First-principles data

1. S in place of one Al atom 5.8 Å below the Al-terminated RuAl(100) surface: rev-vdW-DF2 (remark: this method missed its lab check on pure metals) substitution energy (S taken from gaseous H2S minus H2, Al returned to solid Al) 1.28 eV
2. Sb substituting for one Al atom at a depth of 4.2 Å in Al/Ni-terminated NiAl(110): rev-vdW-DF2 (remark: this method missed its lab check on pure metals) substitution energy (Sb taken from gaseous SbH3 minus 3/2 H2, Al returned to solid Al) 0.63 eV
3. Si in place of one Mo atom 0.7 Å below the stepped Mo(321) surface: r²SCAN+rVV10 on rescaled rev-vdW-DF2 geometries (remark: the same calculation in rev-vdW-DF2 missed its lab check on pure metals) substitution energy (Si taken from solid Si, Mo returned to solid Mo) -1.61 eV, segregation energy (from the like site 4.0 Å deep, negative if this site is favored) -1.20 eV
4. δ-Ni$_2$Si(100) slab in which one Ni atom 3.8 Å below the Ni-terminated surface is replaced by F, unit cell with b < a < c, F leaves the site during geometry optimization: r²SCAN+rVV10 on rescaled rev-vdW-DF2 geometries (remark: the same calculation in rev-vdW-DF2 missed its lab check on pure metals; the clean slab may be magnetic) substitution energy (F taken from gaseous HF minus ½ H2, Ni returned to ferromagnetic solid Ni) 2.73 eV